Computed values

SnPtSSe3 (space group Cm), 2D sheet, layer number N = 1
functional: HSE06+D3
calculated direct band gap: 2.178 eV

Pd2NiF8 (space group C2/m)
functional: r2SCAN
remark: not the ground state; doubtful
total magnetic moment per atom: 0.21 Bohr magnetons per atom

NbAu2Ag (space group Cm), neutral Nb vacancy, 36-atom cell
functional: HSE06
electronic density of states near the Fermi level (within about 0.4 eV): 0.438 states/eV per atom

Ga6AlN7 (space group Cm), neutral nitrogen vacancy (V_{N}) (site 1 of 7), 28-atom supercell, referenced to the pure elements
functional: r2SCAN
defect formation energy: 4.17 eV

Sc5MoN6 (space group C2/m), (010) surface, 14.0 Å thick film
functional: r2SCAN
work function Φ: 2.55 eV

SrInP (space group P4/nmm), (100) surface, 10.7 Å film
functional: r2SCAN
electronic density of states near the Fermi level (within about 0.2 eV): 0.344 states/eV per atom

WCo4Al (space group P-3m1), (10-10) surface, 12.0 Å thick film
functional: r2SCAN
⟨d_NN⟩: 2.405 Å
film thickness (nucleus to nucleus): 11.04 Å
shortest interatomic distance: 2.254 Å

hexagonal YH3O3, (0001) surface, 7.0 Å thick film
functional: SCAN
remark: doubtful: it includes the strain energy of another functional's geometry
E_surf: 0.71 J m-2

wurtzite GaN (space group P63mc), Zr substituting for Ga, 1 in 18
functional: PET-OMat-S (machine-learned potential)
substitutional energy: -1.30 eV

Cs2GeBrCl4I (space group I4mm)
functional: PBEsol
C33: 12.68 GPa
C44: 8.04 GPa
highest phonon frequency at q = 0 for the cell used in the calculation: 287.4 cm^-1
mixing energy relative to Cs2GeCl5I and Cs2GeBr5I in the I4mm structure: 0.934 meV/atom
isotropic Poisson ratio (VRH): 0.270
longitudinal sound velocity v_l (polycrystalline): 2.247 km s⁻¹

Ga2TeSe (space group Pnma)
functional: LDA (VWN)
directional harmonic mean hole mass ⟨1/m_h*⟩⁻¹: 0.217 mₑ

Ga3PAs2 (space group C2), (100) surface, 17.8 Å thick film
functional: LDA
remark: doubtful: it includes the strain energy of another functional's geometry
E_surf: 0.88 J m-2

CaMgGa2 (space group P4/mmm)
functional: r2SCAN
a: 3.457 Å
unit-cell edge length c: 7.031 Å

CdIn4Sb4S (space group R3m), (11-20) surface, 4.5 Å thick film
functional: SG4
E_vac − E_CBM: 3.55 eV

CaY2Ru (space group P4/mmm), (110) surface, 7.2 Å thick film
functional: PBEsol
work function Φ: 3.22 eV

Sc2CuGa2 (space group C2/m), (010) surface, 4.1 Å film
functional: HSE06
work function Φ: 3.72 eV